Simulation summary

With r2SCAN, we obtain for beta-LaSc3(BO3)4 (R32) a density of 3.80 g/cm³, an energy above competing phases of -6 meV/atom and a cohesive energy of 7.04 eV/atom. In experiments on LaSc3(BO3)4 (monoclinic, C2/c), the density is 3.8 g/cm³ (single crystal, undoped).

With r2SCAN, we obtain for Li2SiN2 (I-42d, No. 122) a density of 2.53 g/cm³ and a cohesive energy of 4.60 eV/atom.